Calculated properties

C replacing Si (C_Si) in α-quartz SiO2 was studied in PBE0 (remark: some electrons of C_Si(-2) may be the host's own; the host may rearrange around C_Si(-2)), where its ε(2-/0) − Ev equals 8.01 eV.
Within HSE06, C replacing N (C_N) in PNF2 (No. 36) is found to have an ε(0/+) − Ev of 0.64 eV, an Ec − ε(0/+) of 7.02 eV, an ε(-/0) − Ev of 3.57 eV and an Ec − ε(-/0) of 4.09 eV.
Within DD-RSH-CAM, Sn replacing Ga (Sn_Ga) in half-Heusler TaPtGa (remark: further charges may be stable) is found to have an ε(0/+) − Ev of 1.25 eV and an Ec − ε(0/+) of 0.00 eV.
La replacing Hg (La_Hg) in stannite Cu2HgGeS4 (No. 121) was studied in HSE06, where its ε(0/+) − Ev equals 1.08 eV and its Ec − ε(0/+) equals 0.00 eV.
An I vacancy (V_I) in ThNI (No. 129) was studied in r²SCAN+rVV10 with HSE06 band edges (remark: further charges may be stable), where its ε(0/+) − Ev equals 2.73 eV, its Ec − ε(0/+) equals 0.99 eV, its ε(-/0) − Ev equals 3.44 eV and its Ec − ε(-/0) equals 0.28 eV.
Within HSE06, O replacing F (O_F) in PbFCl-type NdSF (remark: further charges may be stable; 4f levels left out) is found to have an ε(-/+) − Ev of 0.53 eV and an Ec − ε(-/+) of 1.62 eV.
Within HSE06, F replacing O (F_O) in BaNb2O4 (No. 57) (Wyckoff position 4d (0.49, 0.85, 0.25)) is found to have an ε(-/+) − Ev of 0.24 eV and an Ec − ε(-/+) of 1.22 eV.
A complex of Ca replacing Hf and Si replacing Hf (Ca_Hf–Si_Hf) in monoclinic HfO2 was studied in PBE0 (remark: some electrons of Ca_Hf–Si_Hf(-3) may be the host's own; some electrons of Ca_Hf–Si_Hf(-4) may be the host's own; Ca_Hf–Si_Hf(-4) may not be converged), where its ε(4-/3-) − Ev equals 5.95 eV.
Within HSE06, Cl replacing O (Cl_O) in BaZn(BO3)F (No. 174) is found to have an ε(0/+) − Ev of 4.78 eV, an Ec − ε(0/+) of 0.69 eV, an ε(-/0) − Ev of 4.85 eV and an Ec − ε(-/0) of 0.63 eV.
Within HSE06, Zn on Cu's site in Cu2MgSiSe2S2 (Fmm2) is found to have an ε(-/+) − Ev of 2.24 eV and an Ec − ε(-/+) of 0.17 eV.
Within r²SCAN with HSE06 band edges, Mn replacing Li (Mn_Li) in Li2TaNbO6 (No. 146) (Wyckoff site 3a, x = 0, y = 0, z = 0) (remark: further charges may be stable) is found to have an ε(3+/4+) − Ev of 0.61 eV, an Ec − ε(3+/4+) of 4.49 eV, an ε(2+/3+) − Ev of 2.70 eV, an Ec − ε(2+/3+) of 2.40 eV, an ε(+/2+) − Ev of 2.90 eV and an Ec − ε(+/2+) of 2.20 eV.
Ga on Al's site next to Si on Al's site in θ-Al2O3 (C2/m) was studied in r2SCAN, where its ε(-/+) − Ev equals 4.94 eV.
Within r²SCAN with HSE06 band edges, Al replacing Hf (Al_Hf) in Sr6CaHf(BO3)6 (No. 148) (remark: further charges may be stable) is found to have an ε(-/0) − Ev of 1.54 eV and an Ec − ε(-/0) of 4.92 eV.
A complex of B replacing Ga and interstitial F (B_Ga–F_i) in wurtzite GaN was studied in HSE06 (remark: B_Ga–F_i(+1) can rearrange into a lower defect; B_Ga–F_i can rearrange into a lower defect; the host may rearrange around B_Ga–F_i(+1)), where its ε(0/+) − Ev equals 0.83 eV and its Ec − ε(0/+) equals 2.37 eV.
A complex of C replacing P and Zn replacing In (C_P–Zn_In) in cubic InP (No. 216) was studied in HSE06, where its ε(2-/-) − Ev equals 0.44 eV and its Ec − ε(2-/-) equals 0.91 eV.
Co replacing Hf (Co_Hf) in cubic HfV2O7 (No. 205) was studied in r²SCAN with HSE06 band edges (remark: further charges may be stable), where its ε(+/2+) − Ev equals 0.61 eV, its Ec − ε(+/2+) equals 3.53 eV, its ε(0/+) − Ev equals 0.89 eV, its Ec − ε(0/+) equals 3.25 eV, its ε(-/0) − Ev equals 1.67 eV and its Ec − ε(-/0) equals 2.47 eV.
Within r²SCAN with HSE06 band edges, Mg replacing La (Mg_La) in ZrCuSiAs-type LaZnAsO (No. 129) is found to have an ε(-/0) − Ev of 0.01 eV and an Ec − ε(-/0) of 1.29 eV.
Within HSE06, a Zr vacancy (V_Zr) in monoclinic ZrO2 (No. 14) (remark: the host may rearrange around v_Zr(-1); v_Zr can rearrange into a lower defect) is found to have an ε(4-/-) − Ev of 2.02 eV and an Ec − ε(4-/-) of 3.19 eV.
An Al self-interstitial (Al_i) in defect chalcopyrite ZnAl2Se4 was studied in HSE06, where its ε(+/3+) − Ev equals 2.00 eV and its Ec − ε(+/3+) equals 1.30 eV.
Within r²SCAN with HSE06 band edges, Ge replacing As (Ge_As) in Ti2Ir2BiAs (No. 6) (Wyckoff site 1a, x = 0.99, y = 0, z = 0.51) is found to have an ε(-/0) − Ev of 0.01 eV and an Ec − ε(-/0) of 1.23 eV.
N on O's site in C12H10MgO5S (C2/c) (site 8f at 0.02 0.24 0.97) was studied in r²SCAN+rVV10 with HSE06 band edges, where its ε(-/0) − Ev equals 1.62 eV and its Ec − ε(-/0) equals 2.56 eV.
Li on Cd's site in AgCuCdSiTe4 (I-4) was studied in HSE06, where its ε(-/0) − Ev equals 0.04 eV and its Ec − ε(-/0) equals 1.13 eV.
Within r²SCAN with HSE06 band edges, F replacing S (F_S) in Cu2ZnSnSe3S (No. 1) (remark: further charges may be stable) is found to have an ε(-/+) − Ev of 0.63 eV and an Ec − ε(-/+) of 0.27 eV.
A W self-interstitial (W_i) in 2H-WS2 (No. 194) was studied in DD-RSH-CAM, where its ε(-/0) − Ev equals 1.25 eV, its Ec − ε(-/0) equals 0.37 eV, its ε(2-/-) − Ev equals 1.61 eV and its Ec − ε(2-/-) equals 0.01 eV.